{"formula": "amorphous InGaZnO4 generated with a cooling rate of 270 K/ps", "case": "Zn atom (bonded to 4 O at 1.88 to 2.09 Å), pristine structure from quench run 2", "xc": "DFT-r2SCAN", "remark": "such values missed their lab check; a learned potential made the glass", "zinc-67 quadrupolar coupling C_Q [MHz]": -27.7, "quadrupolar asymmetry parameter ηQ": 0.56}